[r2SCAN+rVV10] NF3 adsorbed on fluorinated rutile SnO2(110), with 4.7 terminal F and 4.7 bridging F per nm², coverage 0.78 per nm², intact: min. nonbonded d(F···Sn), F in adsorbate, Sn in surface = 3.54 angstrom, largest change in d(F–N) from the free to the adsorbed molecule = 0.007 angstrom